Computed values

When the reaction N-H* + MoO2Cl2 → N-MoO2Cl* + HCl on AlN(0001) with three NH2 and one NH3 per four surface Al atoms (surface cell area 1.00 nm²) is calculated with r²SCAN+rVV10 (remark: this method missed its lab check on barriers; a higher saddle may lie on the way; a lower path may exist; includes a surface proton's move; other bonds change too; the polar slab has an unscreened field; the saddle may be that of another motion), the Ea from the adsorbed state is 0.71 eV.
When an isolated neutral La–Lu atom pair (lowest state found, referenced to the free atoms) is calculated with scalar-relativistic r²SCAN (remark: not checked against measurements), the pair potential V(r) at r = 0.9 Å is 460.9 eV and the pair potential V(r) at r = 1 Å is 291.2 eV.